First-principles data

r2SCAN meta-GGA run on Pt5Sc (Cmmm) finished: ⟨V_Bader⟩(Sc) = 8.9 Å³, ⟨V_Bader⟩(Pt) = 17.0 Å³
r2SCAN meta-GGA run on CoRh5S8 (F-43m) finished: ⟨V_Bader⟩(Co) = 13.2 Å³, ⟨V_Bader⟩(Rh) = 14.8 Å³, ⟨V_Bader⟩(S) = 18.8 Å³
r²SCAN+rVV10 run on C8H14O6 (P21) finished: ⟨V_Bader⟩(C) = 6.7 Å³, ⟨V_Bader⟩(H) = 5.3 Å³, ⟨V_Bader⟩(O) = 15.9 Å³
r2SCAN meta-GGA run on CuMnIO6 (P42nm) finished: ⟨V_Bader⟩(Cu) = 8.4 Å³, ⟨V_Bader⟩(Mn) = 7.6 Å³, ⟨V_Bader⟩(I) = 9.2 Å³, ⟨V_Bader⟩(O) = 11.9 Å³
r²SCAN+rVV10 run on TlGaHfBr6 (P-31c) finished: ⟨V_Bader⟩(Tl) = 32.9 Å³, ⟨V_Bader⟩(Ga) = 23.5 Å³, ⟨V_Bader⟩(Hf) = 12.6 Å³, ⟨V_Bader⟩(Br) = 39.3 Å³
r2SCAN meta-GGA run on BNi6Sc2 (R-3m) finished: ⟨V_Bader⟩(Sc) = 9.6 Å³, ⟨V_Bader⟩(Ni) = 13.2 Å³, ⟨V_Bader⟩(B) = 7.7 Å³
r2SCAN meta-GGA run on AlAuCe (Pnma) finished: ⟨V_Bader⟩(Ce) = 21.7 Å³, ⟨V_Bader⟩(Au) = 32.5 Å³, ⟨V_Bader⟩(Al) = 13.1 Å³
r2SCAN meta-GGA run on In3LaPd2 (P6/mmm) finished: ⟨V_Bader⟩(La) = 24.4 Å³, ⟨V_Bader⟩(Pd) = 21.4 Å³, ⟨V_Bader⟩(In) = 21.9 Å³
r²SCAN+rVV10 run on C6N4S2Cl2 (P21/c) finished: ⟨V_Bader⟩(C) = 8.0 Å³, ⟨V_Bader⟩(N) = 15.4 Å³, ⟨V_Bader⟩(S) = 19.7 Å³, ⟨V_Bader⟩(Cl) = 29.8 Å³
r2SCAN meta-GGA run on YMgPd4Zn2 (R-3m) finished: ⟨V_Bader⟩(Y) = 14.1 Å³, ⟨V_Bader⟩(Mg) = 5.3 Å³, ⟨V_Bader⟩(Pd) = 21.0 Å³, ⟨V_Bader⟩(Zn) = 13.7 Å³
r²SCAN+rVV10 run on BiSb3 (Pmm2) finished: ⟨V_Bader⟩(Bi) = 31.2 Å³, ⟨V_Bader⟩(Sb) = 32.1 Å³
r2SCAN meta-GGA run on Co2Ge2Zn (Pmma) finished: ⟨V_Bader⟩(Co) = 11.3 Å³, ⟨V_Bader⟩(Zn) = 12.0 Å³, ⟨V_Bader⟩(Ge) = 15.5 Å³
r2SCAN meta-GGA run on Ga2Ni9Sb (P4/mmm) finished: ⟨V_Bader⟩(Ni) = 11.2 Å³, ⟨V_Bader⟩(Ga) = 11.1 Å³, ⟨V_Bader⟩(Sb) = 15.7 Å³
r2SCAN meta-GGA run on Cu2NiS8Ti3 (R-3m) finished: ⟨V_Bader⟩(Cu) = 13.3 Å³, ⟨V_Bader⟩(Ni) = 10.3 Å³, ⟨V_Bader⟩(Ti) = 8.9 Å³, ⟨V_Bader⟩(S) = 22.7 Å³
r2SCAN meta-GGA run on In2Pd3ZnZr3 (Amm2) finished: ⟨V_Bader⟩(Zr) = 15.0 Å³, ⟨V_Bader⟩(Pd) = 22.2 Å³, ⟨V_Bader⟩(Zn) = 15.6 Å³, ⟨V_Bader⟩(In) = 20.7 Å³
r2SCAN meta-GGA run on HfNbMn2 (I4/mmm) finished: ⟨V_Bader⟩(Hf) = 16.1 Å³, ⟨V_Bader⟩(Nb) = 19.3 Å³, ⟨V_Bader⟩(Mn) = 16.4 Å³
r2SCAN meta-GGA run on Al2Zn (P-3m1) finished: ⟨V_Bader⟩(Zn) = 16.5 Å³, ⟨V_Bader⟩(Al) = 15.0 Å³
r²SCAN+rVV10 run on Ba5Cd2FSb5 (Cmcm) finished: ⟨V_Bader⟩(Ba) = 28.7 Å³, ⟨V_Bader⟩(Cd) = 25.8 Å³, ⟨V_Bader⟩(Sb) = 45.6 Å³, ⟨V_Bader⟩(F) = 17.0 Å³
r²SCAN+rVV10 run on C22H22I8N4S4 (P-1) finished: ⟨V_Bader⟩(C) = 10.6 Å³, ⟨V_Bader⟩(H) = 6.1 Å³, ⟨V_Bader⟩(N) = 13.8 Å³, ⟨V_Bader⟩(S) = 24.8 Å³, ⟨V_Bader⟩(I) = 47.8 Å³
r²SCAN+rVV10 run on K3RbTe2 (P-4m2) finished: ⟨V_Bader⟩(Rb) = 32.5 Å³, ⟨V_Bader⟩(K) = 25.9 Å³, ⟨V_Bader⟩(Te) = 71.3 Å³
r²SCAN+rVV10 run on cotunnite (Cl2Pb) (Pnma) finished: ⟨V_Bader⟩(Pb) = 23.0 Å³, ⟨V_Bader⟩(Cl) = 27.2 Å³
r2SCAN meta-GGA run on B8Ge2H2K4O19 (C2/c) finished: ⟨V_Bader⟩(K) = 20.1 Å³, ⟨V_Bader⟩(Ge) = 7.7 Å³, ⟨V_Bader⟩(H) = 1.7 Å³, ⟨V_Bader⟩(B) = 1.4 Å³, ⟨V_Bader⟩(O) = 15.7 Å³
r2SCAN meta-GGA run on Ac2O4Pt (Cmce) finished: ⟨V_Bader⟩(Pt) = 20.9 Å³, ⟨V_Bader⟩(Ac) = 21.0 Å³, ⟨V_Bader⟩(O) = 13.2 Å³
r2SCAN meta-GGA run on LiYb2OsO6 (P21/c) finished: ⟨V_Bader⟩(Li) = 2.9 Å³, ⟨V_Bader⟩(Yb) = 12.1 Å³, ⟨V_Bader⟩(Os) = 10.2 Å³, ⟨V_Bader⟩(O) = 12.3 Å³
r²SCAN+rVV10 run on AlPoI (P21/c) finished: ⟨V_Bader⟩(Al) = 9.7 Å³, ⟨V_Bader⟩(Po) = 50.2 Å³, ⟨V_Bader⟩(I) = 52.0 Å³
r²SCAN+U run on MnO6RhTe (P-31c) finished: ⟨V_Bader⟩(Mn) = 9.6 Å³, ⟨V_Bader⟩(Rh) = 11.0 Å³, ⟨V_Bader⟩(Te) = 8.7 Å³, ⟨V_Bader⟩(O) = 12.1 Å³
r²SCAN+rVV10 run on C11H19NO6 (P-1) finished: ⟨V_Bader⟩(C) = 7.1 Å³, ⟨V_Bader⟩(H) = 5.2 Å³, ⟨V_Bader⟩(O) = 16.9 Å³, ⟨V_Bader⟩(N) = 12.3 Å³
r2SCAN meta-GGA run on O8RbRhS2 (C2/m) finished: ⟨V_Bader⟩(Rb) = 26.3 Å³, ⟨V_Bader⟩(Rh) = 11.7 Å³, ⟨V_Bader⟩(S) = 3.6 Å³, ⟨V_Bader⟩(O) = 14.8 Å³
r2SCAN meta-GGA run on RuCu2Zn5 (I4/mmm) finished: ⟨V_Bader⟩(Ru) = 17.3 Å³, ⟨V_Bader⟩(Cu) = 12.7 Å³, ⟨V_Bader⟩(Zn) = 12.1 Å³
r2SCAN meta-GGA run on Cr3GaN (P21/m) finished: ⟨V_Bader⟩(Cr) = 11.4 Å³, ⟨V_Bader⟩(Ga) = 17.2 Å³, ⟨V_Bader⟩(N) = 10.0 Å³
r2SCAN meta-GGA run on Pd3Zn4 (Immm) finished: ⟨V_Bader⟩(Pd) = 16.9 Å³, ⟨V_Bader⟩(Zn) = 11.7 Å³
r2SCAN meta-GGA run on Na2NbSe3 (P-1) finished: ⟨V_Bader⟩(Na) = 9.3 Å³, ⟨V_Bader⟩(Nb) = 14.4 Å³, ⟨V_Bader⟩(Se) = 34.3 Å³